First-principles data

According to HSE06, interstitial Cr in diamond-cubic Ge (space group Fd-3m) (defect charge +1, spin magnetic moment 5 μ_B) has an isotropic on-site force constant of Cr of 4.4 eV/Å².
At the HSE06 level, Cr on In's site in bixbyite In2O3 (space group Ia-3) (C2-symmetric In site, neutral, 3 unpaired electrons) shows an on-site IFC of Cr (softest axis) of 13.9 eV/Å², an intermediate principal value of the onsite force-constant tensor Φ_ii of the chromium atom of 17.1 eV/Å² and an on-site force constant of Cr along the stiffest direction of 18.5 eV/Å².